## Rh5Ir4 [I4/mmm, No. 139], neutral point defect O_i, 27-atom host supercell, Rh-rich regime
r2SCAN+D3(BJ)-ATM results
ΔE_f: 2.8 eV

## YFe2O4 [C2/m]
GGA-PBEsol results
density of states within about 0.4 eV of the Fermi energy: 0.451 states/eV per atom
largest atomic spin magnetic moment: 3.392 μ_B

## AuNaI3 [C2/m, No. 12]
PET-MAD-S 1.6+D3(BJ) (machine-learned potential) results
average volume per atom: 35 Å³ per atom

## Ga3Rh2Ru [P-3m1, No. 164], neutral point defect v_Rh (site 3 of 3), supercell of 36 atoms
r2SCAN meta-GGA results
mean outward displacement of first-shell atoms from the defect site: -0.079 Å
greatest distance moved by any host atom: 0.088 Å

## Ag3Cu, (0001) film, about 9 Å thick, with Au for the outermost Ag
TM results
density of states within about 0.2 eV of the Fermi energy: 0.227 states/eV per atom

## Bi2Sr4O(1 0 0) surface [I4mm, No. 107], 9.9-Å-thick slab
DFT-LDA results
electron affinity χ: 2.0 eV

## AlGa3InSb5(0 1 0) surface [Cm, No. 8], 4.4-Å-thick slab
r2SCAN+D3(BJ) results
electron affinity χ: 3.8 eV

## Cd2Pb6SeTe7 [Pm, No. 6], neutral point defect v_Cd (next to 6 Te), relative to the pure elements, supercell of 32 atoms
r2SCAN meta-GGA results
remark: doubtful
ΔE_f: 1.8 eV

## FrKI2 [R-3m]
HSE06 hybrid DFT results
computed lowest direct bandgap: 4.556 eV

## BiAu4Na2Rb6Sb3 [Cm, No. 8]
HSE06 hybrid DFT results
average bond length from Sb to its 2 closest atoms: 2.658 Å
average bond length from Bi to its 2 closest atoms: 2.739 Å

## NpIrSn [P-62m], (10-10) surface, 19.0 Å film
GGA-PBEsol results
work function φ: 3.4 eV

## MgSb2F8 [C2/m, No. 12], two-dimensional crystal, thickness 1 layer
PET-MAD-S 1.6+D3(BJ) (machine-learned potential) results
cleavage energy E_cl: 0.5 J m⁻²

## V5RhPt4 [P4/mmm], (101) surface, 10.6 Å film
r2SCAN meta-GGA results
work function φ: 4.4 eV

## Zr2NbRh [P4/mmm], Pd substituting for Rh, 1 in 8
r2SCAN meta-GGA results
a-axis length: 3.319 Å
lattice parameter c: 6.886 Å
mean dopant–neighbour distance over the 8 closest atoms: 2.878 Å
volumetric strain based on volume per atom: 0.286 %

## Al2Zr8C3N3 [P-3m1, No. 164], neutral point defect v_N (site 1 of 2), relative to the pure elements, supercell of 48 atoms
MACE-MPA-0 (machine-learned potential) results
ΔE_f: 2.8 eV

## NaKCs6S4 [I-42m, No. 121]
HSE06 hybrid DFT results
computed band gap E_g: 2.7 eV

## Mg5Sb [Cmmm], Li substituting for Mg (site 2 of 3), 1 in 30
r2SCAN meta-GGA results
density of states within about 0.4 eV of the Fermi energy: 0.362 states/eV per atom

## TiPdSi [P-62m], (10-10) surface, 9.2 Å film
r2SCAN+SOC results
work function φ: 4.4 eV

## SnCaS2 [P4/mmm, No. 123]
PBEsol+D3(BJ) results
modulus of rigidity (Hill average): 34.66 GPa
E_VRH: 88.61 GPa
stiffness matrix element C11: 117.5 GPa
stiffness matrix element C12: 67.10 GPa
stiffness matrix element C13: 15.21 GPa
stiffness matrix element C33: 170.0 GPa

## ZnPd4Sr2P3 [P-4m2, No. 115], point defect Cu_Pd (site 1 of 3), site fraction 1/16
r2SCAN meta-GGA results
ΔE_sub: 0.6 eV

## Nb5TaC6 [P-3m1, No. 164], point defect S_C (site 3 of 3), site fraction 1/24
r2SCAN meta-GGA results
density of states within about 0.4 eV of the Fermi energy: 0.305 states/eV per atom

## AuTe2Cl [Cm, No. 8]
r2SCAN meta-GGA results
formation energy from the elements: -0.3 eV per atom

## K2TeBr4 [I4/mmm]
r2SCAN meta-GGA results
stiffness matrix element C44: 4.36 GPa
polycrystalline Poisson's ratio ν (Hill average): 0.274
longitudinal acoustic velocity (polycrystalline average): 2.420 km/s
transverse elastic wave velocity in the polycrystal: 1.350 km/s
Θ_D (elastic): 135.3 K

## PtNi5Co4 [Amm2, No. 38]
EAM (force field) results
modulus of rigidity (Hill average): 69.25 GPa
E_VRH: 184.9 GPa
highest zone-center phonon frequency of the computed cell: 309.4 cm-1
energy relative to the composition-weighted average of Co2Pt3 and Co2Ni3 in their I4/mmm forms: -26.62 meV per atom
polycrystalline Poisson's ratio ν (Hill average): 0.335
longitudinal acoustic velocity (polycrystalline average): 5.105 km/s